First-principles data

Compound	Space group	Case	Theory	Density of states within about 0.2 eV of the Fermi level [states/eV per atom]	Mean Fermi velocity [10⁵ m/s]	Energy relative to the unstrained cell [meV/atom]	Mean in-plane stress, positive in tension [GPa]
ScNbC₂	#166	+0.5% biaxial strain in the (0001) plane	DFT (PBEsol)	0.162	5.275	0.849	2.492